formula, system, functional, remark, "core-level O 1s binding energy (from the vacuum level of the adsorbate-free surface, calibrated to one measured line) [eV]", core-level O 1s binding-energy shift (relative to the substrate's own line) [eV]
(101) surface of α-cristobalite SiO2 with a single-silanol density of 4.9 nm⁻², "surface O atom (bonded to H and Si, and to Hf of the adsorbate; level with the adsorbate-free surface's top heavy atom) beside the adsorbed product of the step O-Hf(NEtMe)3* + H2Se → O-Hf(NEtMe)2(SeH)* + HNEtMe (earlier: Hf(NEtMe)4 binds at O-H and loses NEtMe as HNEtMe), adsorbed at a surface density of 0.61 × 10¹⁴ per cm²", HSE06 ΔSCF on r²SCAN+rVV10 geometries, "its lab check passed, but had no case like this; the product may have lower forms", 538.93, 0.97